Computed values

cubic HfMn2Nb [Fm-3m, No. 225], (110) slab, 6.5 Å thick layer by HISS -> electronic DOS in a window of about ±0.2 eV centered on the Fermi energy 0.551 states/eV per atom, spin polarisation near the Fermi level -32.56 %, max. atomic spin moment m_s 3.741 μB
tetragonal Ta2Ti [I4/mmm, No. 139], (110) slab, 7.0 Å thick layer by HSE06 (remark: doubtful: it includes the strain energy of another functional's geometry) -> surface formation energy 2.4 J/m2
hexagonal B2InTa3 [P6_3/mmc, No. 194], neutral missing indium atom, 36-atom supercell by AM05 -> electronic DOS in a window of about ±0.4 eV centered on the Fermi energy 0.414 states/eV per atom
BaYCu2Ge2 [P-3m1], neutral Ba-on-Y antisite, 24-atom cell, from the pure elements by PBEsol -> defect formation energy 2.6 eV
L21 AlCo2Ta, cadmium on the aluminum site, 1 of 8 replaced by HSE06 -> electronic DOS in a window of about ±0.4 eV centered on the Fermi energy 0.313 states/eV per atom, total magnetic moment per cell 15.8 μB, max. atomic spin moment m_s 1.396 μB
monoclinic lanthanum oxyorthosilicate [P2_1/c, No. 14], yttrium on the lanthanum site (8-fold site), 1 of 8 replaced by HSE06 -> lattice constant a 9.191 Å, lattice parameter b 7.717 Å, unit-cell edge length c 6.911 Å, average bond length at the dopant site (8 nearest neighbors) 2.442 Å, relative change in volume per atom -1.483 %
tetragonal CaF8LiU [I-4, No. 82], titanium on the uranium site, 1 of 4 replaced by TM -> total magnetic moment per cell 2 μB, max. atomic spin moment m_s 0.788 μB
tetragonal Co3Ni2Pd [P4/mmm, No. 123] by LDA (remark: doubtful: it includes the strain energy of another functional's geometry) -> formation enthalpy 0.1 eV/atom